{"formula": "Ca₃Ag₃AsP₂", "sg": "P3, no. 143", "case": "neutral phosphorus vacancy (next to 6 Ag and 3 Ca), 27-atom supercell, referenced to the pure elements", "xc": "GGA-PBEsol", "defect formation energy [eV]": 2.15}
{"formula": "WC-type TaN", "xc": "GGA-PBE", "density of states within about 0.2 eV of the Fermi level [states/eV per atom]": 0.031}
{"formula": "AuCuSn₂", "sg": "Pnnm, no. 58", "case": "(010) surface, 14.6 Å slab", "xc": "rev-vdW-DF2", "work function [eV]": 4.45}
{"formula": "TaMo", "sg": "Cmmm", "case": "(100) surface, 9.6 Å film", "xc": "GGA-PBEsol", "mean distance to the nearest neighbour [Å]": 2.671, "distance between the film's outermost nuclei [Å]": 7.875, "shortest distance between two atoms [Å]": 2.616}
{"formula": "orthorhombic Bi₂Se₃", "sg": "Pnma, no. 62", "case": "(100) surface, 5.8 Å slab", "xc": "optB86b-vdW", "electron affinity [eV]": 4.67}
{"formula": "corundum-type Ti2O3", "sg": "R-3c", "case": "(0001) surface, 6.9 Å film", "xc": "RPBE", "work function [eV]": 2.45, "expt.": "Ti2O3 (R-3c): work function = 3.9 eV (single crystal, (10-12) face, UHV cleaved)"}
{"formula": "MoCrC2", "sg": "P-3m1", "xc": "GGA-PBEsol", "density of states within about 0.4 eV of the Fermi level [states/eV per atom]": 0.459}
{"formula": "BAlN₂", "sg": "Pmn2₁, no. 31", "case": "(010) surface, 5.0 Å slab", "xc": "RPBE", "work function [eV]": 4.51}
{"formula": "WO3", "sg": "Im-3", "case": "Mo substituting for W, 1 in 8", "xc": "GGA-PBE", "remark": "doubtful", "substitution energy [eV]": 1.05}
{"formula": "CoCu", "sg": "P3̄m1, no. 164", "case": "(101̄0) surface, 6.4 Å slab", "xc": "GGA-PBEsol", "work function [eV]": 4.83}
{"formula": "SiO₂", "sg": "I4̄, no. 82", "case": "(110) surface, 6.3 Å slab", "xc": "PBE+D3", "remark": "doubtful: it includes the strain energy of another functional's geometry", "surface energy [J/m2]": 1.70, "expt.": "SiO2 (phase not stated): mean surface energy = 0.287 J/m² (surface free energy in vacuo)"}
{"formula": "In₆Se₅S", "sg": "Cm, no. 8", "xc": "PET-OMat-S+D3(BJ) (machine-learned potential)", "shear modulus (Hill average) [GPa]": 13.97, "Young's modulus (Hill average) [GPa]": 35.81}
{"formula": "TiMo₂S₄", "sg": "C2/m, no. 12", "case": "(010) surface, 4.7 Å slab", "xc": "r²SCAN", "surface energy [J/m2]": 0.96}
{"formula": "Ge4Si", "sg": "I-4m2", "case": "Bi substituting for Si, 1 in 6", "xc": "r2SCAN+rVV10", "remark": "doubtful: it includes the strain energy of another functional's geometry", "substitution energy [eV]": 1.47}
{"formula": "Mg₂SnBr₆", "sg": "C2/m, no. 12", "case": "sheet, 1-layer-thick film", "xc": "PBE+D3(BJ)", "mean distance to the nearest neighbour [Å]": 2.717, "height between the outermost atoms [Å]": 3.333, "lattice constant a [Å]": 3.925, "lattice constant b [Å]": 21.08}
{"formula": "TiSi", "sg": "Cmmm, no. 65", "case": "zirconium replacing titanium, substitution level 1/16", "xc": "r²SCAN", "remark": "doubtful: it includes the strain energy of another functional's geometry", "substitution energy [eV]": 0.20}